Simulation summary

| compound | space group | case | theory | remark | specific surface energy [J m⁻²] | lab value |
|---|---|---|---|---|---|---|
| Rh2O3(II)-type Fe2O3(1 0 0) slab | - | 6.9 Å film | MACE-MPA-0 (machine-learned potential) | - | 0.79 | Fe2O3 (haematite, R-3c): mean surface energy 1.357 J/m² (surface free energy in vacuo) |
| Au5Cu4Ga2(1 0 0) slab | C2/m | 4.3 Å film | HSE06 | doubtful: it includes the strain energy of another functional's geometry | 1.14 | - |
| Mg3Pd4Al2(0001) slab | P-3m1 | 8.4 Å film | rev-vdW-DF2 | doubtful: it includes the strain energy of another functional's geometry | 0.89 | - |
| HfSe | I41md | (100) surface, 7.0 Å film | PET-MAD-S 1.6+D3(BJ) (machine-learned potential) | - | 1.64 | - |
| HfPtGe(10-10) slab | P-62m | 11.6 Å film | HSE06 | doubtful: it includes the strain energy of another functional's geometry | 2.34 | - |
| CaZrIr2(1 1 0) slab | P4/mmm | 4.5 Å film | PET-OMAD-S (machine-learned potential) | - | 1.40 | - |
| Fe2Ni3Cu(1 1 0) slab | P4/mmm | 3.5 Å film | PBEsol+SOC | doubtful: it includes the strain energy of another functional's geometry | 2.55 | - |
| ZrPdSb(0 0 1) slab | Pnma | 4.0 Å film | PBEsol | - | 1.60 | - |
| ZnWO4 | P21/c | (001) surface, 10.3 Å film | PBEsol | - | 0.72 | - |
| LaPdAgSn2(1 0 0) slab | P4/nmm | 9.1 Å film | r2SCAN | - | 1.03 | - |
| CdHg2STe2 | Imm2 | (100) surface, 8.9 Å film | SCAN+rVV10 | doubtful: it includes the strain energy of another functional's geometry | 0.28 | - |
| Fe8Si(1 1 0) slab | I4/mmm | 10.3 Å film | rMS-RPBEl | doubtful: it includes the strain energy of another functional's geometry | 1.64 | - |
| Cs2PbCl2At2(1 0 0) slab | I4/mmm | 14.1 Å film | PET-MAD-S 1.6 (machine-learned potential) | - | 0.15 | - |
| CsKCd2Sb2(11-20) slab | P-3m1 | 7.2 Å film | PET-MAD-S 1.6 (machine-learned potential) | - | 0.42 | - |
| CoNi(0 0 1) slab | C2/m | 7.5 Å film | MEAM (force field) | - | 1.83 | - |
| Y5Ir4Ni(1 1 0) slab | P4/mmm | 7.1 Å film | PBEsol | - | 1.48 | - |
| orthorhombic MnNiGe(0 1 0) slab | Pnma | 3.6 Å film | PBEsol | - | 1.92 | - |
| K4BeP2(11-20) slab | R-3m | 11.0 Å film | PBEsol | - | 0.33 | - |
| Fe3PdNi6(1 0 0) slab | P21/m | 12.6 Å film | HSE06 | doubtful: it includes the strain energy of another functional's geometry | 1.81 | - |
| Lu2Te3 | Fddd | (010) surface, 11.9 Å film | WC | doubtful: it includes the strain energy of another functional's geometry | 0.47 | - |
| α-cristobalite SiO2(0 0 1) slab | P41212 | 5.3 Å film | optB88-vdW | doubtful: it includes the strain energy of another functional's geometry | 1.97 | SiO2 (amorphous): mean surface energy 0.27 J/m² (surface enthalpy) |
| HfTa4Ir5(1 1 0) slab | P4/mmm | 4.1 Å film | PBEsol | - | 2.86 | - |
| Pd7CuAs2 | I4/mmm | (100) surface, 5.9 Å film | HSE06 | doubtful: it includes the strain energy of another functional's geometry | 1.07 | - |
| NiAs-type NbS(11-20) slab | - | 8.1 Å film | PBEsol | - | 1.41 | - |